DFT results

Task: estimate the HSE12 result for CoCu5 [Pm, monoclinic].
Answer: magnetic moment per atom 0.33 μ_B/atom